In the lab, SeSn (Pnma) shows a hole mass of 0.15 m_e (orthorhombic, density-of-states). When alpha-SeSn in Pnma, No. 62 is calculated with r2SCAN meta-GGA (remark: doubtful: the k-points may have missed a band edge, or a crossing of bands), the harmonic average of the effective mass of holes over crystal directions is 0.251 m_e.
We ran DFT (PBE) on MgCdS2 in R3m (-1% biaxial strain in the (0001) plane) and found that its harmonic average of the effective mass of holes over crystal directions is 0.477 m_e, its strain energy is 1.623 meV/atom and its mean in-plane normal stress in the tension-positive convention is -1.006 GPa.